{"compound": "indium dangling bond with two P neighbours and one O neighbour plus an added F atom, near an Al2O3/InP(001) (In-terminated) interface", "system": "0.4 Å into the InP from interface 1, its upper cation-terminated (001) face against Al2O3", "method": "HSE06", "remark": "one site in one model; shallow levels aren't counted; a lower structure may be missing; the passivant also bonds to other atoms", "thermodynamically stable charge state for all Fermi levels in the InP gap [e]": 0.00}
{"compound": "hafnon (HfO4Si)", "system": "lanthanum replacing hafnium neighboring aluminum replacing silicon, charge -1, spin 1/2, about C1 symmetry, nucleus: Hf with 8 O at 2.05 to 2.30 Å, 2.05 Å from the atom with the most spin", "method": "r2SCAN on HSE06 geometries", "atomic spin population (Voronoi partitioning) [electrons]": -0.012}
{"compound": "amorphous InGaZnO4 of low density (5.24 g/cm³)", "system": "In atom (with a share of the trapped electrons; neighbours O at 2.16, 2.29, 2.30 and 2.50 Å; nearest metal In at 2.84 Å; 1.77 Å from the defect) at an O vacancy holding one H (charge -1; as H on metal; the missing O was bonded to 2 In and 1 Zn; nearest metals In at 1.5 Å, In at 1.8 Å, Zn at 2.1 Å, Ga at 3.3 Å and Zn at 3.5 Å)", "method": "LAK on r2SCAN geometries", "remark": "such values missed their lab check, which had only other elements; a learned potential made the glass; it may ionize in a larger cell; metals trap two of the electrons, and in HSE06 such forms are almost never as stable as charge +1", "¹¹⁵In C_Q [MHz]": -391, "η (EFG)": 0.67}
{"compound": "ordered Hf0.5Zr0.5O2", "space_group": "Pc", "system": "oxygen vacancy neighboring tantalum replacing hafnium, +1 charge state, polar o-phase, Hf and Zr ordered on alternate (001) planes, O site with O–Hf = 2.13–2.25 Å (×2) and O–Zr = 2.13–2.26 Å (×2)", "method": "r²SCAN", "remark": "such values missed their lab check, which had only other elements", "Zr 3d initial-state CLS (binding-energy scale, perfect-crystal reference) of one atom at a distance of 2.6 Å from the defect centre [eV]": 0.02, "Zr 3d initial-state CLS (binding-energy scale, perfect-crystal reference) of one atom at a distance of 2.7 Å from the defect centre [eV]": -0.10}
{"compound": "non-crystalline In-Ga oxide of metal composition In:Ga = 1:2", "system": "Ga atom (with a share of the trapped electrons; neighbours O at 1.89, 1.93 and 1.96 Å; nearest metal Ga at 2.63 Å; 1.49 Å from the defect) at an O vacancy (charge 0; the missing O was bonded to 3 Ga; nearest metals Ga at 1.5 Å, Ga at 1.5 Å, Ga at 2.4 Å, Ga at 3.0 Å and Ga at 3.0 Å)", "method": "r²SCAN", "remark": "such values missed their lab check; a learned potential made the glass", "⁷¹Ga quadrupole coupling constant (C_Q) [MHz]": 10.4, "η (EFG)": 0.06}
{"compound": "GaAlAs2 (P-4m2) with Si on 3.12% of the As sites (6.8×10²⁰ cm⁻³)", "system": "ordered alloy, periodic array of neutral dopants, at the undoped r2SCAN lattice, no spin-orbit coupling", "method": "LAK on r2SCAN geometries", "remark": "the same calculation in HSE06 missed its lab check", "hole optical effective mass along c from the rigid bands of the pristine host at equal carrier density [m_e]": 0.498, "Drude optical mass transverse to c for the rigid valence bands of the undoped host with the same number of holes [m_e]": 0.499}
{"compound": "4H-CSi", "system": "oxygen replacing carbon neighboring gallium replacing silicon, 4H polytype, charge +1, on the Si site with 4 C at 1.89 to 1.90 Å and the C site with 4 Si at 1.88 to 1.90 Å, atom: O with 3 Si at 1.91 Å and 1 Ga at 2.30 Å, part of the defect", "method": "PBEsol ΔSCF on r2SCAN geometries", "remark": "such values missed their lab check", "O 1s XPS chemical shift vs. O on the C site (q = +2) [eV]": -0.53}
{"compound": "a Ge dangling bond (backed by two Si and one Ge) near the interface of SiO2 on relaxed Si0.25Ge0.75(001)", "system": "0.9 Å into the Si0.25Ge0.75 from interface 1, total charge -1, reaction: Ge-H + H in a bond of the channel → bare Ge + H2", "method": "r²SCAN", "remark": "one path at one site in one model; the bonds that change differ from those named; the same calculation in HSE06 missed its lab check", "energy of the initial state relative to the neutral dangling bond alone, H2 in the gas and an electron at the conduction edge of Si0.25Ge0.75 [eV]": -0.08, "energy of the transition state relative to the neutral dangling bond alone, H2 in the gas and an electron at the conduction edge of Si0.25Ge0.75 [eV]": 0.32, "energy of the final state relative to the neutral dangling bond alone, H2 in the gas and an electron at the conduction edge of Si0.25Ge0.75 [eV]": -0.48}
{"compound": "GeNi", "space_group": "Pnma", "system": "structure type MnP, lattice parameters b < a < c, [001] tensile test under uniaxial stress conditions", "method": "r²SCAN", "true tensile stress σ at ε = 1% [GPa]": 1.14, "true tensile stress σ at ε = 2.5% [GPa]": 3.04, "true tensile stress σ at ε = 5% [GPa]": 5.25, "true tensile stress σ at ε = 6.2% [GPa]": 6.14, "true tensile stress σ at ε = 6.9% [GPa]": 6.44, "true tensile stress σ at ε = 7.5% [GPa]": 6.59}
{"compound": "F/graphene (one F atom, pristine free-standing sheet)", "system": "at the TS for diffusion through the layer", "method": "HSE06-D3(BJ) on r2SCAN+rVV10 geometries", "remark": "bonds of the sheet break open", "net spin magnetic moment μs [Bohr magnetons]": 1}
{"compound": "hydrogen loss from adsorbed CH2CNH (CH2CNH* → CH2CN* + H*) on the Ni/Si-terminated NiSi(010) slab with bulk axes b < a < c", "method": "optB88-vdW//rev-vdW-DF2", "remark": "the same calculation in rev-vdW-DF2 missed its lab check", "energy barrier for the surface reaction from the adsorbed initial state [eV]": 1.39, "transition-state energy relative to the gas-phase reactant [eV]": -1.42}
{"compound": "Si–Si bond-breaking reaction in H2O solution between the NH2O⁻ anion and a corner SiH-Si unit of the H-saturated Si10 cage representing a silicon (111) facet", "system": "extra explicit waters: 3, etchant: 1 M, mechanism: associative", "method": "ωB97M-V/SMD//B3LYP-D4", "remark": "this method missed its lab check; the change with temperature is unreliable", "Gibbs free energy barrier at 80 °C (largest rise from the reactants or any preceding minimum) [kJ mol⁻¹]": 78.5, "log10 of the Eyring rate constant per bond (s⁻¹) at 80 °C and 1 M etchant": 1.3}
{"compound": "H-terminated Si(100)-(2×1) with one H per dimer atom", "system": "reaction Si-H* + InMe2(dmp) → Si-InMe(dmp)* + CH4 (ligand exchange on a hydrogen-ended surface; dmp = 3-dimethylaminopropyl), 1.18 nm² surface cell", "method": "HSE06-D3(BJ)//r2SCAN+rVV10 with a ωB97M-V cluster correction", "remark": "not checked against measurements; includes a rearrangement after desorption", "overall activation energy (maximum energy increase from any state to any later state, including desorption) [eV]": 1.58}
{"compound": "2-formula-unit Ruddlesden–Popper Sr5Ti4O13 cell with 2 Al replacing Ti and 1 vacant O site", "system": "lowest-energy configuration found, zero stress, space group C2", "method": "PBEsol", "remark": "not checked against measurements", "lowest zone-center optical phonon frequency of the 43-atom cell without LO-TO splitting [cm^-1]": 59, "highest long-wavelength optical phonon frequency (43-atom cell, no longitudinal-transverse splitting) [cm^-1]": 840}
{"compound": "reaction [Fe(C2H5O7P2)(H2O)4]⁻(aq) ⇌ [Fe(C2H4O7P2)(H2O)4]²⁻(aq) + H⁺(aq)", "system": "ligand, in any protonation state: 1-hydroxyethane-1,1-diphosphonate", "method": "ωB97M-V/C-PCM//B3LYP-D4 with no outer waters and a literature proton hydration energy", "remark": "the same calculation in ωB97M-V/SMD missed its lab check", "pKa (25 °C)": 13.5}
{"compound": "monoclinic Ga2O3", "system": "calcium replacing gallium, charge 0, spin 1/2, on the Ga site with 6 O at a mean 2.00 Å, about C1 symmetry, nucleus: Ga with 6 O at 1.94 to 2.07 Å, 2.07 Å from the atom with the most spin", "method": "r2SCAN on HSE06 geometries", "CQ(⁶⁹Ga) [MHz]": 12.8, "atomic spin population (Voronoi partitioning) [electrons]": -0.006}